| Formula | Symmetry | Case | Functional | Remark | Result | experiment |
|---|---|---|---|---|---|---|
| Ba₄I₅Cl₃ | Pm | - | LDA | - | ε_∞ (isotropic average) 4.252; direction-averaged n(0) 2.062 | - |
| HfWV₂O₈ | Pmmm | - | LDA | - | magnetization M 0.27 μB per atom | - |
| MgZn3O4 | R3m | - | PBE | - | a 3.272 Å; c lattice constant 31.95 Å | - |
| AlSb(110) surface | - | t_film = 11.0 Å | rSCAN | - | calculated minimum direct band gap 1.435 eV | bulk AlSb (zincblende, F-43m): smallest direct gap = 2.3 eV (295 K, critical point E0, electroreflectance) |
| TiTaGe2Si2 | F222 | - | PBEsol | - | near-Fermi-level density of states (DOS, window half-width ≈ 0.2 eV) 0.281 states/eV per atom | - |
| MnP-type PtGe(100) surface | Pnma | t_film = 11.4 Å | PBEsol | doubtful: it includes the strain energy of another functional's geometry | surface formation energy 1.49 J m-2 | - |
| NaAgF₂ | P4/mmm | - | PBE+D3(BJ) | doubtful: it includes the strain energy of another functional's geometry | energy relative to the composition-weighted average of AgF and NaF in their Fm3̄m forms 27.85 meV/atom | - |
| HfSnGe₄Si₂O₁₆ | Cm | - | r2SCAN+rVV10 | doubtful: it includes the strain energy of another functional's geometry | energy relative to the composition-weighted average of SnGe₂SiO₈ and HfGe₂SiO₈ in their Pm forms 3.864 meV/atom | - |